Simulation summary

According to DFT-r2SCAN, Ni–vacancy pair on the Si sublattice in orthorhombic nickel monosilicide (Pnma, No. 62) (remark: not checked against measurements; its lowest form is Ni vacancy plus 2 × Ni on Si's site; uses lower magnetic states in which it wasn't relaxed) has an activation volume of migration along the b axis of 5.8 Å³, a Vineyard attempt frequency along b of 0.15 THz and a magnitude of the imaginary frequency at the saddle point along b of 1.8 THz.
According to r2SCAN+rVV10, the reaction [C2H3O2]* + MoCl5 → Cl* + [C2H3O2]MoCl4* at a full inhibitor layer of acetic acid (bound by AcOH + OH* → C2H3O2* + H2O; 5.6 per nm²), less one molecule per cell, on Cu2O(100) with 5.6 bridging OH/nm² (model of native copper oxide) (1.43 nm² supercell) (remark: not checked against measurements; from a constrained structure, not a true saddle; the constraint may raise the top) has an ETS − E(separated reactants) of -1.21 eV and a surface reaction barrier starting from the adsorbed state of 0.67 eV.
According to vdW-DF2, Zr(NMe2)4 adsorbed on W(110), with half a layer of O in threefold hollows (2×1) (adsorbed without dissociation, 0.88/nm²) (remark: not checked against measurements; partly dissociated, with a bond stretched by over 18%) has an adsorption energy E_ads (negative = exothermic) of -1.85 eV.
According to r2SCAN on r2SCAN+rVV10 geometries, a Cl atom (in Cl2HOSi; bonded to Si; one of 2 alike) of the adsorbed product of the step O-SiCl3* + H2O → O-SiCl2(OH)* + HCl (earlier: SiCl4 binds at O-H and loses Cl as HCl) on (101) face of alpha-cristobalite SiO2 carrying 4.9 hydroxyls per square nanometre as single silanols (surface coverage 0.61 nm⁻²) (remark: the product may have lower forms) has an atoms-in-molecules (AIM) charge on Cl in the ground state of -0.75 e, a Bader charge on core-ionised Cl, counting the hole's positive charge of 0.05 e and a Bader electron gain ΔN of the adsorbate in response to core ionization (overestimates the transferred charge) of 0.10.
At the DFT-r2SCAN level, WC-type tantalum nitride (remark: not checked against measurements) shows a closed electron pockets, proportion of FS area of 43 % and a contribution of closed hole sheets to the total Fermi surface area of 58 %.
According to r2SCAN-D4//ωB97X-D3(BJ), the polar dissociation of an isolated PH2Br molecule to PH2⁺ and Br⁻ by electron impact (remark: not checked against measurements) has a minimum energy thermochemically required for the reaction at 0 K of 9.53 eV.
According to rev-vdW-DF2, adsorbed cyclo[CCHCHCHCH] on the Si-terminated NbSi2(10-12) surface (remark: the surface itself rearranges) has a net atoms-in-molecules (AIM) charge of the adsorbate of -1.11 e, a change in work function due to adsorption of one adsorbate per 1.53 nm² of -0.51 eV and a harmonic ν_max of the adsorbate of 3137 1/cm.
According to HSE06 + Boltzmann transport with a constant mean free path, orthorhombic W3CoB3 (Cmcm, No. 63) (r²SCAN geometry, a < b < c setting) (remark: the same calculation in r2SCAN missed its lab check; the mean Hall coefficient's sign depends on the scattering that is assumed) has an ordinary Hall effect (OHE) coefficient in a weak a-axis magnetic field at 295 K (negative for electrons) of 6.07 ×10⁻¹⁰ m³/C, an ordinary RH at 295 K (H ∥ b, low-field limit, negative if electron-like) of 1.17 ×10⁻¹⁰ m³/C, an ordinary Hall resistivity per unit field ρH/B at 295 K for weak B along c (negative for electron-like conduction) of -7.51 ×10⁻¹⁰ m³/C and a 295 K ordinary Hall coeff. (low field, avg. over directions, − for electrons, + for holes) of -0.088 ×10⁻¹⁰ m³/C.
According to scalar-relativistic r2SCAN, the He + Mg system (two neutral atoms in free space) (in the lowest electronic state located) has a ΔE from the lowest to the next-lowest electronic configuration found at R = 0.25 Å of 0.59 eV, a ΔE from the lowest to the next-lowest electronic configuration found at R = 0.3 Å of 0.64 eV, a ΔE from the lowest to the next-lowest electronic configuration found at R = 0.35 Å of 0.60 eV, a ΔE from the lowest to the next-lowest electronic configuration found at R = 0.4 Å of 0.41 eV, a ΔE from the lowest to the next-lowest electronic configuration found at R = 0.45 Å of 0.06 eV and a ΔE from the lowest to the next-lowest electronic configuration found at R = 0.5 Å of 0.33 eV.
At the r2SCAN-D4/SMD//B3LYP-D4 level, the aqueous cleavage of the Zr-N bond of Zr(OH)3-NH2 (a cluster model of the oxidised surface of a nitride of Zr) by OH⁻ (3 further explicit waters, etchant at 1 mol/L, hydrolysis) (remark: this method missed its lab check; the metal has fewer neighbors than in many solids, so may react far more easily than its film; the metal may hold too few waters; ωB97M-V's barriers on metals are below measured ones) shows a Gibbs free energy barrier at 25 °C (largest rise from the reactants or any preceding minimum) of 35.8 kJ/mol and a log10 of the Eyring rate constant per bond (s⁻¹) at 25 °C and 1 M etchant of 6.5.
According to DFT-HSE06, V_O defect in the interface region of a-Al2O3 on a-InGaZnO4 (in the amorphous InGaZnO4, 0.7 Å away from interface 2) (remark: one site in one model; one charge is only metastable; a lower structure may be missing; this method missed its lab check) has a trap energy ET − EV for the +2/+1 transition, with respect to the a-InGaZnO4 valence band of 4.18 eV.
According to r2SCAN+rVV10, the band of the N-H stretch of hydrogen-bonded NH bonded to two Si (one mode per cell) on amorphous Si3N4 with 4.3 F and 4.3 NH per nm² (1.2 nm² cell) (remark: such values missed their lab check in r2SCAN+rVV10; one small patch, and a learned potential made the glass) has a ν̃_harm of 3507 1/cm and a harmonic vibrational frequency upon H-to-D isotopic substitution of 2563 1/cm.
According to DFT-r2SCAN, a vacancy of In next to interstitial H in CuAu-I ordered InGaAs2 (P-4m2) (an ordered alloy, in its lowest form at each charge) (remark: not checked against measurements) has a relaxation volume ΔV_rel of the -1 charge state, Fermi energy at the valence band edge of -18.8 Å³, a relaxation volume at charge -1, Fermi level at the bottom of the conduction band of -34.2 Å³, a formation energy shift per percent of tensile biaxial (001) strain, q = -1, at EF = EV of 180 meV/%, a minimum strain derivative of the defect formation energy over orientations, uniaxial tension along [100] of the tetragonal cell, charge state -1, Fermi level at the VBM of 59 meV/% and an upper limit over orientations of the formation energy vs. tensile strain slope, [100] uniaxial stress in the tetragonal setting, charge -1, Fermi energy at the valence band edge of 118 meV/%.
According to optB86b-vdW on r2SCAN geometries, Fe_Ti in orthorhombic titanium disilicide (Fddd, No. 70) (rich limits from the elemental reference phases or the onset of spontaneous vacancy formation, neglecting secondary compound phases) (remark: not checked against measurements) has an E_sol(Fe), Ti-rich, μ_Fe = E_bulk(Fe) of 1.47 eV and an E_sol(Fe), Si-rich, μ_Fe = E_bulk(Fe) of -0.18 eV.
At the DFT (LDA) level, wurtzite Al0.75Sc0.25N co-doped with Mg (4.17% of cation sites) and Si (4.17% of cation sites) (zero stress, single Al32Sc12Si2Mg2N48 SQS, monodomain state) (remark: not checked against measurements) shows an elastic tensor component C11 of 321 GPa, an elastic tensor component C12 of 154 GPa, an elastic tensor component C13 of 134 GPa, an elastic tensor component C33 of 225 GPa and an elastic tensor component C44 of 101 GPa.
At the DD-r2SCAN level, interstitial F next to interstitial O in diamond cubic Si (Fd-3m) (in its lowest form at each charge) shows a relaxation volume ΔV_rel of the +1 charge state, Fermi energy at the valence band edge of 21.2 Å³, a relaxation volume at charge +1, Fermi level at the bottom of the conduction band of 18.5 Å³, a biaxial strain coefficient of the defect formation energy ((001) plane, tensile positive), lowest value over all orientations, charge state +1, Fermi energy at the valence-band edge of -170 meV/%, an upper bound over defect orientations of the formation energy change per unit tensile biaxial strain in the (001) plane, charge +1, Fermi level at VBM of -157 meV/%, a dE_f/dε for uniaxial stress ∥ [110] (ε > 0 in tension, q = +1, EF = E_VBM, min. over orientations) of -144 meV/% and a max ∂E_form/∂ε for [110] uniaxial stress, tension positive, maximum taken over orientations, charge state q = +1, εF = VBM of -3 meV/%.